Calculated properties

## ordered In0.625Ga0.125Al0.25Sb (Imm2)
GGA-PBEsol results
remark: doubtful: it includes the strain energy of another functional's geometry
mixing energy relative to Ga3AlSb4 and In3AlSb4 in the Amm2 structure: 2.410 meV/atom